crystal	system	method	remark	energy of reaction (final minus initial state) [eV]
As dangling bond, one As, one Ga and one In backbond, near the Al2O3/In0.5Ga0.5As(001) interface with As-terminated In0.5Ga0.5As	1.4 Å into the In0.5Ga0.5As from interface 2, the lower As-terminated (001) face of In0.5Ga0.5As against Al2O3, total charge 0, reaction: As-F + H2O → As-OH + HF	r²SCAN+rVV10	one path at one site in one model; the end was held apart, and is no minimum; the path dips below its end; the end differs between HSE06 and r2SCAN; not checked against measurements	1.10
an O vacancy near the interface of amorphous La2O3 on amorphous HfO2	0.5 Å into the amorphous La2O3 from interface 1, total charge 0, reaction: the O vacancy + H2 → 2 H on its cations	RPBE	one path at one site in one model; the start was held apart, and is no minimum; the H2 is bound to the site; not checked against measurements	-2.25
ordinary O atom close to the interface between Si4O5N2 and the underlying Si(001)	0.2 Å into the Si from interface 1, total charge +1, reaction: H in a bond of the channel → H on the interface's O	r²SCAN	one path at one site in one model; an end point may not be fully relaxed; the reactants have a lower arrangement; not checked against measurements	-0.16
interfacial Si dangling bond (O₂Si back-bonds) at the Si(111)/SiO2 interface	1.4 Å into the amorphous SiO2 from interface 1, total charge 0, reaction: Si• + HCl → Si-Cl + H	HISS	one path at one site in one model; the released atom ends up bonded, not free; an end point may not be fully relaxed; the path dips below its start; not checked against measurements	-1.34